Calculated properties

CrRu$_{2}$ (P6$_{3}$/mmc) / PBEsol / near-Fermi-level density of states (DOS, window half-width ≈ 0.2 eV) 0.764 states/eV per atom
Sc6AsS5 (C2/m), (010) surface, 11.0 Å film / r2SCAN+rVV10 (remark: doubtful: it includes the strain energy of another functional's geometry) / specific surface energy 1.29 J m-2
Nb6Mo5Ge (C2/m), Ta substituting for Mo (site 3 of 3), 1 in 10 / r2SCAN+rVV10+SOC / energy of substitution 0.25 eV
cesium tetrachloroplatinate (P4/mmm), neutral missing Cs atom (v$_{Cs}$), pure-element reservoirs, 28-atom supercell / r2SCAN / E$_{form}$ 4.83 eV
Y$_{3}$CoTe (P2$_{1}$/m) / HSE12s / atomic volume 26.2 Å^3/atom
VSn2 (P6422), (0001) surface, 9.7 Å film / HSE06 / near-Fermi-level density of states (DOS, window half-width ≈ 0.2 eV) 0.365 states/eV per atom / spin polarization ratio near the Fermi energy -50.19 % / maximum atom-resolved spin moment 2.727 μ_B
Mg$_{2}$Pd$_{2}$Pt$_{4}$B (I4/mmm) / PET-OMat-S (machine-learned potential) / aggregate shear-wave velocity V$_{S}$ 2.124 km/s / θ$_{D}$^el 288.5 K
Sr$_{6}$Ga$_{5}$N (R-3c), neutral missing Sr atom (v$_{Sr}$), pure-element reservoirs, 24-atom supercell / HSE06 (remark: doubtful: it includes the strain energy of another functional's geometry) / E$_{form}$ 1.62 eV
V$_{3}$Cr$_{5}$ (Cmmm), neutral missing Cr atom (Va$_{Cr}$) (site 3 of 3), 32-atom supercell / PBEsol / near-Fermi-level density of states (DOS, window half-width ≈ 0.4 eV) 0.875 states/eV per atom
Nb$_{4}$NiAs (P4/mcc), neutral missing As atom (v$_{As}$), pure-element reservoirs, 24-atom supercell / PET-OMat-S (machine-learned potential) / E$_{form}$ 1.57 eV
(1 0 0)-oriented Ta$_{2}$VSi$_{2}$ surface (P4/mbm), 12.9 Å thick film / r2SCAN+rVV10 / near-Fermi-level density of states (DOS, window half-width ≈ 0.2 eV) 0.609 states/eV per atom
half-Heusler NbIrGe, neutral Li interstitial (Li$_{i}$), 24-atom supercell / r2SCAN (remark: doubtful) / M$_{tot}$ per cell 0.000 μ_B / maximum atom-resolved spin moment 0.000 μ_B
Y$_{8}$O$_{5}$N (C222) / r2SCAN / mass density 5.801 g/cc / mean distance to the closest neighbouring atom 2.389 Å / a-axis length 6.780 Å / length of lattice vector b 10.03 Å / c-axis lattice parameter 6.780 Å / average distance between N and its 6 nearest neighbours 2.406 Å
Ti$_{3}$TaGa$_{2}$N$_{2}$ (P3m1), W on the Ti site (W$_{Ti}$) (site 2 of 3), 1 of 12 replaced / r2SCAN+rVV10 / near-Fermi-level density of states (DOS, window half-width ≈ 0.4 eV) 0.421 states/eV per atom
(0 0 1)-oriented Hf$_{2}$Sb surface (I4/mmm), 14.2 Å thick film / LDA / work function φ 4.27 eV
Pt$_{2}$Al$_{3}$ (P-3m1), Bi on the Pt site (Bi$_{Pt}$), 1 of 12 replaced / vdW-DF3-opt1 (remark: doubtful: it includes the strain energy of another functional's geometry) / energy of substitution 5.09 eV
Ba$_{3}$Er$_{2}$O$_{5}$Cl$_{2}$ (I4/mmm), neutral missing O atom (v$_{O}$) (6-fold site), 24-atom supercell / HSE06 / theoretical width of the largest electronic gap close to E$_{F}$ 1.960 eV / theoretical gap between the highest occupied and lowest unoccupied levels 0.949 eV / M$_{tot}$ per cell 12 μ_B / maximum atom-resolved spin moment 2.964 μ_B
Ba2TaN3 (C2/c), (001) surface, 19.7 Å film / HSE12s / theoretical energy band gap 2.85 eV
Ga$_{4}$N$_{3}$P (I-42m), C on the N site (C$_{N}$) (site 2 of 2), 16.7% C doping / HSE06 / theoretical gap between the highest occupied and lowest unoccupied levels 0.000 eV
(1 0 0)-oriented InGa$_{2}$Al$_{3}$P$_{6}$ surface (C2), 5.9 Å thick film / N12-SX / electron affinity χ 4.82 eV
(0 1 0)-oriented magnesium cyanamide surface (Pnma), 4.9 Å thick film / LDA / electron affinity χ 2.24 eV
FeNiPt (Cmcm) / r2SCAN / theoretical energy band gap 0.00 eV
tungsten trioxide (P-42$_{1}$m), Ge on the W site (Ge$_{W}$), 1 of 8 replaced / PBEsol (remark: doubtful: the moment doesn't fit the electron count, so bands are partly filled on this k-mesh) / M$_{tot}$ per cell 0.889 μ_B / maximum atom-resolved spin moment 0.087 μ_B
(0 1 0)-oriented Rb$_{4}$Hg$_{2}$O surface (C2/m), 10.7 Å thick film / HSE06 (remark: doubtful: it includes the strain energy of another functional's geometry) / specific surface energy 0.14 J m-2
(11-20)-oriented ordered In$_{0.8}$Ga$_{0.2}$As surface (R3m), 4.2 Å thick film / PET-OMAD-S (machine-learned potential) / specific surface energy 0.46 J m-2
Ba$_{2}$AuGa$_{3}$Ge$_{4}$ (P-4m2), neutral missing Ga atom (v$_{Ga}$) (5-fold site), 30-atom supercell / HSEsol / near-Fermi-level density of states (DOS, window half-width ≈ 0.4 eV) 0.316 states/eV per atom
(0 0 1)-oriented TiW$_{2}$ surface (I4/mmm), 4.7 Å thick film / WC / near-Fermi-level density of states (DOS, window half-width ≈ 0.2 eV) 0.992 states/eV per atom
LaY$_{4}$P$_{5}$ (Immm) / LDA / theoretical energy band gap 0.00 eV
HfTa$_{2}$Nb$_{2}$C$_{5}$ (C2/m), neutral Hf-on-Ta antisite (Hf$_{Ta}$), 30-atom supercell / r2SCAN / near-Fermi-level density of states (DOS, window half-width ≈ 0.4 eV) 0.294 states/eV per atom
TaTi$_{2}$WMo$_{2}$ (P4/mmm) / vdW-DF3-opt1 / atomic volume 15.8 Å^3/atom
AgSn$_{4}$ (Ccce) / SOGGA (remark: doubtful: it relaxed to a cell whose proportions differ from the given one's by over 8%) / near-Fermi-level density of states (DOS, window half-width ≈ 0.4 eV) 0.430 states/eV per atom
KNa2YBr3Cl3 (P1) / PET-MAD-S 1.6 (machine-learned potential) / formation energy -2.23 eV atom⁻¹